HSE06 hybrid DFT run on SnPbHgO2Cl2 in Cm, monoclinic (remark: doubtful: it includes the strain energy of another functional's geometry) finished: enthalpy of mixing ΔH_mix from the C2/m end members Pb2HgO2Cl2 and Sn2HgO2Cl2 = -2.860 meV atom⁻¹